Simulation summary

| compound | theory | nearest-neighbor Pt distance at the saddle point of the minimum-barrier hop [angstrom] | height above the topmost atom of the clean surface at the saddle point of the lowest-barrier hop [angstrom] | Bader charge at the transition state of the lowest-barrier hop [e] | unsigned Hirshfeld spin moment of the adatom in the transition state for the easiest hop [μ_B] |
|---|---|---|---|---|---|
| isolated silver adatom on the (111) surface of platinum subjected to 1.5% tensile biaxial strain | DFT (PBEsol) | 2.62 | 2.12 | 0.28 | 0.00 |